First-principles data

DFT-r2SCAN predicts that a Zn atom (bonded to 4 O; 3.66 Å from the defect) at an O vacancy holding one H (charge +1; as H on metal; the missing O was bonded to 1 Ga and 3 Zn; nearest metals Ga at 1.8 Å, Zn at 1.9 Å, Zn at 2.9 Å, Zn at 3.1 Å and Ga at 3.3 Å) in amorphous phase of InGaZnO4 (3 K/ps quench) (remark: such values missed their lab check; a learned potential made the glass; includes a lasting rearrangement of the glass) has a QCC C_Q for Zn-67 of 10.8 MHz and an asymmetry parameter η of the electric field gradient tensor of 0.47.